Simulation summary

Formula & Symmetry & Case & Theory & Result \\
\hline
h-BN & P6$_3$/mmc & (Be$_{\mathrm{B}}$–Be$_{\mathrm{B}}$) defect complex, at the measured lattice, charge +1, spin 3/2, about C1 symmetry, nucleus: N with 2 B at 1.45 Å and 1 Be at 1.66 Å, 2.68 Å from the atom with the most spin & HSE06 & a$_{iso}$(¹⁴N) 7.61 MHz; ¹⁴N anisotropic hyperfine constant b (A∥ = a + 2b) 7.65 MHz; C$_Q$(¹⁴N) 3.49 MHz; EFG asymmetry parameter η 0.45; Voronoi spin population of the atom 0.485 electrons; l = 0 projected spin population in the atom's PAW sphere 0.014 electrons \\
wurtzite AlN & P6$_3$mc & (Ca$_{\mathrm{Al}}$–Hf$_{\mathrm{Al}}$) defect complex, charge +1, spin 1/2, about C1 symmetry, nucleus: N with 4 Al at 1.85 to 1.90 Å, 2.76 Å from the atom with the most spin & DD-PBE0 on HSE06 geometries & a$_{iso}$(¹⁴N) 4.38 MHz; ¹⁴N anisotropic hyperfine constant b (A∥ = a + 2b) 3.82 MHz; C$_Q$(¹⁴N) -0.09 MHz; Voronoi spin population of the atom 0.066 electrons \\
hexagonal GaN & - & (Fe$_{\mathrm{Ga}}$–Ge$_{\mathrm{Ga}}$) defect complex, charge +1, spin 5/2, about Cs symmetry, nucleus: N with 1 Ge at 1.88 Å, 2 Ga at 1.98 Å and 1 Fe at 2.01 Å, 2.01 Å from the atom with the most spin & PBEsol on HSE06 geometries & a$_{iso}$(¹⁴N) 4.27 MHz; ¹⁴N anisotropic hyperfine constant b (A∥ = a + 2b) 1.02 MHz; C$_Q$(¹⁴N) 1.34 MHz; Voronoi spin population of the atom 0.165 electrons \\